| Formula | Symmetry | System | Theory | Remark | Result |
|---|---|---|---|---|---|
| Ga3RhCa | I4mm | - | PBEsol | - | bulk modulus K 78 GPa |
| HPbOI | - | substitutional phosphorus on the oxygen site in a sheet, 25% P doping | TASK | doubtful | net spin magnetic moment per cell 0.167 μB; largest on-site spin moment 0.047 μB |
| Cd3Zn3S4Te2 | Cm | neutral Cd-on-Te antisite (next to 1 Cd and 3 Zn), 36-atom cell, from the pure elements | HSE06 | doubtful: it includes the strain energy of another functional's geometry | energy of formation 2.50 eV |
| Ge15SbS2Se12Te2 | Cm | - | r2SCAN+rVV10 | - | a-axis length 22.27 angstrom; unit-cell edge length b 7.652 angstrom; c lattice constant 9.000 angstrom |
| Bi2Sn8As3P | Pm | - | MACE-MPA-0 (machine-learned potential) | - | volume per atom 27.2 Å^3/atom |
| Mg3Y3Pt2Cu | P31m | neutral Mg-on-Y antisite, 27-atom cell | r2SCAN | - | density of states within about 0.4 eV of the Fermi energy 0.648 states/eV per atom |
| Al2Zr3Hf | P-3m1 | - | PET-OMAD-S (machine-learned potential) | - | formation energy -0.35 eV atom⁻¹ |
| InGa2AsSb2 | Pm | neutral As vacancy (next to 4 Ga), 24-atom cell | r2SCAN | - | computed E_gap (HOMO-LUMO) 0.000 eV |
| Sc2N | I41/amd | - | PET-OMAD-S (machine-learned potential) | - | bulk modulus K 109 GPa |
| Mn5VNb4 | P4/mmm | (101) facet, 8.8 Å thick layer | AM05 | - | workfunction 3.17 eV |
| InZnLaCa | F-43m | (110) facet, 10.7 Å thick layer | HISS | - | workfunction 3.41 eV |
| BiAgBa | P-6m2 | substitutional arsenic on the bismuth site, 12.5% As doping | HISS | - | density of states within about 0.4 eV of the Fermi energy 0.050 states/eV per atom |
| MgPd2Cu | P4/mmm | - | PBEsol | - | density of states within about 0.4 eV of the Fermi energy 0.282 states/eV per atom |
| CrScS3 | R-3 | substitutional hafnium on the scandium site, 1 out of 6 | LDA | - | net spin magnetic moment per cell 18.99 μB; largest on-site spin moment 2.948 μB |
| WTa2 | P-3m1 | (11-20) facet, 9.1 Å thick layer | r2SCAN | - | surface energy σ 2.85 J/m^2 |
| Al2NP | P3m1 | - | r2SCAN | - | a-axis length 3.487 angstrom; c lattice constant 11.41 angstrom |